r²SCAN gives Ti₂NbB₆ (No. 166) a lowest principal value of ρe-ph at room temperature from r2SCAN with any correction for spin-orbit interaction of 5.60 micro-ohm cm.
r²SCAN predicts that Y₃Ru₃Ga (No. 63) has a lowest principal value of ρe-ph at room temperature from r2SCAN with any correction for spin-orbit interaction of 66.14 micro-ohm cm.
r²SCAN gives YZrPd6 (P63/mmc) a lowest principal value of ρe-ph at room temperature from r2SCAN with any correction for spin-orbit interaction of 4.78 micro-ohm cm.
r²SCAN gives Ti₃Zn₄Al₅ (No. 47) (spin-orbit: if heavy) a lowest principal value of ρe-ph at room temperature from r2SCAN with any correction for spin-orbit interaction of 7.90 micro-ohm cm, a r2SCAN electrical resistivity anisotropy ratio (max/min, including any SOC correction) of 1.44, a Ziman resistivity ρe-ph at T = 77 K of 0.78 micro-ohm cm, a phonon-limited TCR at room temperature (r2SCAN, including any SOC correction) of 0.404 % per K, a Drude relaxation time at room temperature (r2SCAN, with any spin-orbit correction) of 24.6 fs and a r2SCAN plasma energy including any spin-orbit correction of 4.70 eV.
r²SCAN gives NbGaSi (No. 43) (spin-orbit: if heavy) a lowest principal value of ρe-ph at room temperature from r2SCAN with any correction for spin-orbit interaction of 20.38 micro-ohm cm, a r2SCAN electrical resistivity anisotropy ratio (max/min, including any SOC correction) of 1.02, a phonon-limited resistivity at 77 K from the Ziman formula (r2SCAN, including any spin-orbit correction) of 2.46 micro-ohm cm, a phonon-limited TCR at room temperature (r2SCAN, including any SOC correction) of 0.381 % per K, a Drude relaxation time at room temperature (r2SCAN, with any spin-orbit correction) of 12.4 fs and a r2SCAN plasma energy including any spin-orbit correction of 4.38 eV.
r²SCAN gives Ni2AsSe (P-6m2) (spin-orbit: if heavy) a lowest principal value of ρe-ph at room temperature from r2SCAN with any correction for spin-orbit interaction of 24.49 micro-ohm cm, a r2SCAN electrical resistivity anisotropy ratio (max/min, including any SOC correction) of 1.08, a phonon-limited resistivity at 77 K from the Ziman formula (r2SCAN, including any spin-orbit correction) of 4.39 micro-ohm cm, a phonon-limited TCR at room temperature (r2SCAN, including any SOC correction) of 0.355 % per K, a Drude relaxation time at room temperature (r2SCAN, with any spin-orbit correction) of 7.4 fs and a r2SCAN plasma energy including any spin-orbit correction of 5.13 eV.
r²SCAN gives V₂Mo₃ (No. 166) (spin-orbit: if heavy) a lowest principal value of ρe-ph at room temperature from r2SCAN with any correction for spin-orbit interaction of 6.97 micro-ohm cm, a r2SCAN electrical resistivity anisotropy ratio (max/min, including any SOC correction) of 1.16, a phonon-limited resistivity at 77 K from the Ziman formula (r2SCAN, including any spin-orbit correction) of 0.69 micro-ohm cm, a phonon-limited TCR at room temperature (r2SCAN, including any SOC correction) of 0.394 % per K, a Drude relaxation time at room temperature (r2SCAN, with any spin-orbit correction) of 17.0 fs and a r2SCAN plasma energy including any spin-orbit correction of 6.28 eV.
r²SCAN predicts that alpha-titanium aluminum carbide 312 (spin-orbit: if heavy) has a lowest principal value of ρe-ph at room temperature from r2SCAN with any correction for spin-orbit interaction of 12.36 micro-ohm cm, a r2SCAN electrical resistivity anisotropy ratio (max/min, including any SOC correction) of 5.21, a Ziman resistivity ρe-ph at T = 77 K of 1.03 micro-ohm cm, a phonon-limited TCR at room temperature (r2SCAN, including any SOC correction) of 0.457 % per K, a Drude relaxation time at room temperature (r2SCAN, with any spin-orbit correction) of 26.6 fs and a r2SCAN plasma energy including any spin-orbit correction of 3.29 eV.
r²SCAN gives ScBeSi (No. 129) a lowest principal value of ρe-ph at room temperature from r2SCAN with any correction for spin-orbit interaction of 29.11 micro-ohm cm.
r²SCAN gives Zr₄InC₃ (No. 194) (spin-orbit: if heavy) a lowest principal value of ρe-ph at room temperature from r2SCAN with any correction for spin-orbit interaction of 17.10 micro-ohm cm, a r2SCAN electrical resistivity anisotropy ratio (max/min, including any SOC correction) of 4.73, a phonon-limited resistivity at 77 K from the Ziman formula (r2SCAN, including any spin-orbit correction) of 2.96 micro-ohm cm, a phonon-limited TCR at room temperature (r2SCAN, including any SOC correction) of 0.410 % per K, a Drude relaxation time at room temperature (r2SCAN, with any spin-orbit correction) of 22.3 fs and a r2SCAN plasma energy including any spin-orbit correction of 3.08 eV.
r²SCAN gives MgTi3N4 (Pm-3m) (spin-orbit: if heavy) a lowest principal value of ρe-ph at room temperature from r2SCAN with any correction for spin-orbit interaction of 22.76 micro-ohm cm, a r2SCAN electrical resistivity anisotropy ratio (max/min, including any SOC correction) of 1.00, a phonon-limited resistivity at 77 K from the Ziman formula (r2SCAN, including any spin-orbit correction) of 1.49 micro-ohm cm, a phonon-limited temperature coefficient of resistivity α (300 K) of 0.451 % per K, a Drude relaxation time at room temperature (r2SCAN, with any spin-orbit correction) of 6.8 fs and a r2SCAN plasma energy including any spin-orbit correction of 5.62 eV.
r²SCAN gives ScTiCuAl4Si (Pmm2) (spin-orbit: if heavy) a lowest principal value of ρe-ph at room temperature from r2SCAN with any correction for spin-orbit interaction of 8.42 micro-ohm cm, a r2SCAN electrical resistivity anisotropy ratio (max/min, including any SOC correction) of 1.95, a phonon-limited resistivity at 77 K from the Ziman formula (r2SCAN, including any spin-orbit correction) of 1.06 micro-ohm cm, a phonon-limited TCR at room temperature (r2SCAN, including any SOC correction) of 0.398 % per K, a Drude relaxation time at room temperature (r2SCAN, with any spin-orbit correction) of 19.7 fs and a r2SCAN plasma energy including any spin-orbit correction of 4.83 eV.
r²SCAN gives BeAl₄ (No. 87) (spin-orbit: if heavy) a lowest principal value of ρe-ph at room temperature from r2SCAN with any correction for spin-orbit interaction of 3.47 micro-ohm cm, a r2SCAN electrical resistivity anisotropy ratio (max/min, including any SOC correction) of 1.04, a phonon-limited resistivity at 77 K from the Ziman formula (r2SCAN, including any spin-orbit correction) of 0.29 micro-ohm cm, a phonon-limited TCR at room temperature (r2SCAN, including any SOC correction) of 0.407 % per K, a Drude relaxation time at room temperature (r2SCAN, with any spin-orbit correction) of 9.5 fs and a r2SCAN plasma energy including any spin-orbit correction of 12.04 eV.
r²SCAN gives Sc4As3Se (Cmmm) a lowest principal value of ρe-ph at room temperature from r2SCAN with any correction for spin-orbit interaction of 16.33 micro-ohm cm.
r²SCAN gives Sc₄AlB₆ (No. 65) (spin-orbit: if heavy) a lowest principal value of ρe-ph at room temperature from r2SCAN with any correction for spin-orbit interaction of 13.95 micro-ohm cm, a r2SCAN electrical resistivity anisotropy ratio (max/min, including any SOC correction) of 5.27, a Ziman resistivity ρe-ph at T = 77 K of 0.82 micro-ohm cm, a phonon-limited TCR at room temperature (r2SCAN, including any SOC correction) of 0.523 % per K, a Drude relaxation time at room temperature (r2SCAN, with any spin-orbit correction) of 17.0 fs and a r2SCAN plasma energy including any spin-orbit correction of 3.59 eV.
r²SCAN gives Pd₅CuZn₃ (No. 107) (spin-orbit: if heavy) a lowest principal value of ρe-ph at room temperature from r2SCAN with any correction for spin-orbit interaction of 3.58 micro-ohm cm, a r2SCAN electrical resistivity anisotropy ratio (max/min, including any SOC correction) of 1.14, a phonon-limited resistivity at 77 K from the Ziman formula (r2SCAN, including any spin-orbit correction) of 0.66 micro-ohm cm, a phonon-limited TCR at room temperature (r2SCAN, including any SOC correction) of 0.354 % per K, a Drude transport lifetime τtr at room temperature of 36.3 fs and an intraband plasma energy at the r2SCAN level of 6.01 eV.
r²SCAN predicts that Sc₄N₃ (No. 65) (spin-orbit: if heavy) has a lowest principal value of ρe-ph at room temperature from r2SCAN with any correction for spin-orbit interaction of 17.61 micro-ohm cm, a r2SCAN electrical resistivity anisotropy ratio (max/min, including any SOC correction) of 1.93, a Ziman resistivity ρe-ph at T = 77 K of 0.98 micro-ohm cm, a phonon-limited TCR at room temperature (r2SCAN, including any SOC correction) of 0.489 % per K, a Drude relaxation time at room temperature (r2SCAN, with any spin-orbit correction) of 18.3 fs and a r2SCAN plasma energy including any spin-orbit correction of 3.30 eV.
r²SCAN predicts that ZrSiSe (P4/nmm) (spin-orbit: if heavy) has a lowest principal value of ρe-ph at room temperature from r2SCAN with any correction for spin-orbit interaction of 14.90 micro-ohm cm, a r2SCAN electrical resistivity anisotropy ratio (max/min, including any SOC correction) of 3.97, a phonon-limited resistivity at 77 K from the Ziman formula (r2SCAN, including any spin-orbit correction) of 1.97 micro-ohm cm, a phonon-limited TCR at room temperature (r2SCAN, including any SOC correction) of 0.401 % per K, a Drude relaxation time at room temperature (r2SCAN, with any spin-orbit correction) of 57.3 fs and a r2SCAN plasma energy including any spin-orbit correction of 2.07 eV.
r²SCAN predicts that Ti₂BS (No. 194) (spin-orbit: if heavy) has a lowest principal value of ρe-ph at room temperature from r2SCAN with any correction for spin-orbit interaction of 19.03 micro-ohm cm, a r2SCAN electrical resistivity anisotropy ratio (max/min, including any SOC correction) of 4.15, a Ziman resistivity ρe-ph at T = 77 K of 1.60 micro-ohm cm, a phonon-limited TCR at room temperature (r2SCAN, including any SOC correction) of 0.452 % per K, a Drude relaxation time at room temperature (r2SCAN, with any spin-orbit correction) of 12.3 fs and a r2SCAN plasma energy including any spin-orbit correction of 3.96 eV.
r²SCAN gives Mo₂SiP (No. 187) (spin-orbit: if heavy) a lowest principal value of ρe-ph at room temperature from r2SCAN with any correction for spin-orbit interaction of 16.38 micro-ohm cm, a r2SCAN electrical resistivity anisotropy ratio (max/min, including any SOC correction) of 1.15, a phonon-limited resistivity at 77 K from the Ziman formula (r2SCAN, including any spin-orbit correction) of 1.56 micro-ohm cm, a phonon-limited TCR at room temperature (r2SCAN, including any SOC correction) of 0.411 % per K, a Drude relaxation time at room temperature (r2SCAN, with any spin-orbit correction) of 13.7 fs and a r2SCAN plasma energy including any spin-orbit correction of 4.46 eV.
r²SCAN predicts that ZrBeC (No. 194) (spin-orbit: if heavy) has a lowest principal value of ρe-ph at room temperature from r2SCAN with any correction for spin-orbit interaction of 6.80 micro-ohm cm, a r2SCAN electrical resistivity anisotropy ratio (max/min, including any SOC correction) of 1.27, a phonon-limited resistivity at 77 K from the Ziman formula (r2SCAN, including any spin-orbit correction) of 0.45 micro-ohm cm, a phonon-limited temperature coefficient of resistivity α (300 K) of 0.473 % per K, a Drude relaxation time at room temperature (r2SCAN, with any spin-orbit correction) of 34.7 fs and a r2SCAN plasma energy including any spin-orbit correction of 4.39 eV.
r²SCAN gives Pd₅CuBe₃ (No. 107) (spin-orbit: if heavy) a lowest principal value of ρe-ph at room temperature from r2SCAN with any correction for spin-orbit interaction of 4.60 micro-ohm cm, a r2SCAN electrical resistivity anisotropy ratio (max/min, including any SOC correction) of 1.58, a phonon-limited resistivity at 77 K from the Ziman formula (r2SCAN, including any spin-orbit correction) of 0.68 micro-ohm cm, a phonon-limited TCR at room temperature (r2SCAN, including any SOC correction) of 0.394 % per K, a Drude transport lifetime τtr at room temperature of 24.5 fs and an intraband plasma energy at the r2SCAN level of 6.17 eV.
r²SCAN gives CaNiH₃ (No. 221) (spin-orbit: if heavy) a lowest principal value of ρe-ph at room temperature from r2SCAN with any correction for spin-orbit interaction of 2.64 micro-ohm cm, a r2SCAN electrical resistivity anisotropy ratio (max/min, including any SOC correction) of 1.00, a Ziman resistivity ρe-ph at T = 77 K of 0.13 micro-ohm cm, a phonon-limited TCR at room temperature (r2SCAN, including any SOC correction) of 0.801 % per K, a Drude relaxation time at room temperature (r2SCAN, with any spin-orbit correction) of 67.8 fs and a r2SCAN plasma energy including any spin-orbit correction of 5.23 eV.
r²SCAN predicts that Sc₇B₈O₃ (No. 166) (spin-orbit: if heavy) has a lowest principal value of ρe-ph at room temperature from r2SCAN with any correction for spin-orbit interaction of 25.67 micro-ohm cm, a r2SCAN electrical resistivity anisotropy ratio (max/min, including any SOC correction) of 1.28, a phonon-limited resistivity at 77 K from the Ziman formula (r2SCAN, including any spin-orbit correction) of 0.82 micro-ohm cm, a phonon-limited temperature coefficient of resistivity α (300 K) of 0.508 % per K, a Drude relaxation time at room temperature (r2SCAN, with any spin-orbit correction) of 16.3 fs and a r2SCAN plasma energy including any spin-orbit correction of 3.29 eV.
r²SCAN predicts that Be12BC5 (P-3m1) (spin-orbit: if heavy) has a lowest principal value of ρe-ph at room temperature from r2SCAN with any correction for spin-orbit interaction of 21.67 micro-ohm cm, a r2SCAN electrical resistivity anisotropy ratio (max/min, including any SOC correction) of 1.31, a phonon-limited resistivity at 77 K from the Ziman formula (r2SCAN, including any spin-orbit correction) of 0.29 micro-ohm cm, a phonon-limited TCR at room temperature (r2SCAN, including any SOC correction) of 0.641 % per K, a Drude relaxation time at room temperature (r2SCAN, with any spin-orbit correction) of 24.9 fs and a r2SCAN plasma energy including any spin-orbit correction of 2.89 eV.
r²SCAN gives ScBe₂C₂ (No. 164) (spin-orbit: if heavy) a lowest principal value of ρe-ph at room temperature from r2SCAN with any correction for spin-orbit interaction of 10.73 micro-ohm cm, a r2SCAN electrical resistivity anisotropy ratio (max/min, including any SOC correction) of 1.18, a Ziman resistivity ρe-ph at T = 77 K of 0.25 micro-ohm cm, a phonon-limited TCR at room temperature (r2SCAN, including any SOC correction) of 0.586 % per K, a Drude relaxation time at room temperature (r2SCAN, with any spin-orbit correction) of 13.6 fs and a r2SCAN plasma energy including any spin-orbit correction of 5.64 eV.
r²SCAN predicts that Zr₂AsP (No. 194) (spin-orbit: if heavy) has a lowest principal value of ρe-ph at room temperature from r2SCAN with any correction for spin-orbit interaction of 23.04 micro-ohm cm, a r2SCAN electrical resistivity anisotropy ratio (max/min, including any SOC correction) of 1.56, a Ziman resistivity ρe-ph at T = 77 K of 3.34 micro-ohm cm, a phonon-limited TCR at room temperature (r2SCAN, including any SOC correction) of 0.379 % per K, a Drude relaxation time at room temperature (r2SCAN, with any spin-orbit correction) of 20.9 fs and a r2SCAN plasma energy including any spin-orbit correction of 2.99 eV.
r²SCAN gives Rh₄Zn₂Ga₃ (No. 139) (spin-orbit: if heavy) a lowest principal value of ρe-ph at room temperature from r2SCAN with any correction for spin-orbit interaction of 9.24 micro-ohm cm, a r2SCAN electrical resistivity anisotropy ratio (max/min, including any SOC correction) of 1.06, a phonon-limited resistivity at 77 K from the Ziman formula (r2SCAN, including any spin-orbit correction) of 1.54 micro-ohm cm, a phonon-limited TCR at room temperature (r2SCAN, including any SOC correction) of 0.359 % per K, a Drude relaxation time at room temperature (r2SCAN, with any spin-orbit correction) of 27.2 fs and a r2SCAN plasma energy including any spin-orbit correction of 4.37 eV.
r²SCAN gives LiNi₂P₂ (No. 139) (spin-orbit: if heavy) a lowest principal value of ρe-ph at room temperature from r2SCAN with any correction for spin-orbit interaction of 18.67 micro-ohm cm, a r2SCAN electrical resistivity anisotropy ratio (max/min, including any SOC correction) of 1.18, a phonon-limited resistivity at 77 K from the Ziman formula (r2SCAN, including any spin-orbit correction) of 2.72 micro-ohm cm, a phonon-limited TCR at room temperature (r2SCAN, including any SOC correction) of 0.385 % per K, a Drude relaxation time at room temperature (r2SCAN, with any spin-orbit correction) of 11.5 fs and a r2SCAN plasma energy including any spin-orbit correction of 4.52 eV.
r²SCAN gives CaSc4B4ON2 (P-3m1) (spin-orbit: if heavy) a lowest principal value of ρe-ph at room temperature from r2SCAN with any correction for spin-orbit interaction of 28.41 micro-ohm cm, a r2SCAN electrical resistivity anisotropy ratio (max/min, including any SOC correction) of 333.58, a phonon-limited resistivity at 77 K from the Ziman formula (r2SCAN, including any spin-orbit correction) of 1.55 micro-ohm cm, a phonon-limited TCR at room temperature (r2SCAN, including any SOC correction) of 0.499 % per K, a Drude relaxation time at room temperature (r2SCAN, with any spin-orbit correction) of 16.8 fs and a r2SCAN plasma energy including any spin-orbit correction of 2.61 eV.
r²SCAN gives MgBeBN (No. 164) (spin-orbit: if heavy) a lowest principal value of ρe-ph at room temperature from r2SCAN with any correction for spin-orbit interaction of 31.68 micro-ohm cm, a r2SCAN electrical resistivity anisotropy ratio (max/min, including any SOC correction) of 10.06, a phonon-limited resistivity at 77 K from the Ziman formula (r2SCAN, including any spin-orbit correction) of 0.80 micro-ohm cm, a phonon-limited temperature coefficient of resistivity α (300 K) of 0.649 % per K, a Drude relaxation time at room temperature (r2SCAN, with any spin-orbit correction) of 13.9 fs and a r2SCAN plasma energy including any spin-orbit correction of 2.79 eV.
r²SCAN gives Ni2AlSi3 (P-4m2) (spin-orbit: if heavy) a lowest principal value of ρe-ph at room temperature from r2SCAN with any correction for spin-orbit interaction of 5.43 micro-ohm cm, a r2SCAN electrical resistivity anisotropy ratio (max/min, including any SOC correction) of 1.02, a phonon-limited resistivity at 77 K from the Ziman formula (r2SCAN, including any spin-orbit correction) of 0.44 micro-ohm cm, a phonon-limited TCR at room temperature (r2SCAN, including any SOC correction) of 0.424 % per K, a Drude relaxation time at room temperature (r2SCAN, with any spin-orbit correction) of 23.8 fs and a r2SCAN plasma energy including any spin-orbit correction of 6.13 eV.